First-principles data

Cu2Ni3Sn2 [Cm], sheared by +4.5% between the [100] and [010] axes by LDA => density of states within about 0.2 eV of the Fermi level 0.638 states/eV per atom
Ru2FeAl [Fm-3m], biaxially strained by -1.6% in the (110) plane by HISS (remark: not the ground state) => density of states within about 0.2 eV of the Fermi level 0.496 states/eV per atom, spin polarisation near the Fermi level 4.76 %, largest spin moment on one atom 3.459 μB
La2Pt3Ag3 [Amm2], in the La2Pt3Hg3 lattice by r2SCAN => density of states within about 0.2 eV of the Fermi level 0.492 states/eV per atom
MoRu6 [C2/m], (001) biaxial strain, ε∥ = -2.4%, ε⊥ = 0 by PBEsol => density of states within about 0.2 eV of the Fermi level 0.979 states/eV per atom, energy relative to the unstrained cell 41.98 meV/atom, mean in-plane stress, positive in tension -21.03 GPa
Ta5Au [C2/m] by r2SCAN-L => density of states within about 0.2 eV of the Fermi level 0.797 states/eV per atom
PtPd3Ni4 [I4/mmm], -3% biaxial strain in the (001) plane by r2SCAN => density of states within about 0.2 eV of the Fermi level 1.168 states/eV per atom, spin polarisation near the Fermi level -75.76 %, largest spin moment on one atom 0.867 μB
Ta3Sn [Pm-3n], at a pressure of 8 GPa by r2SCAN-L => density of states within about 0.2 eV of the Fermi level 1.111 states/eV per atom
MgAu2Ga [Fm-3m] by WC => density of states within about 0.2 eV of the Fermi level 0.281 states/eV per atom, mean Fermi velocity 11.08 10⁵ m/s, elastic constant C11 107.0 GPa, elastic constant C12 101.8 GPa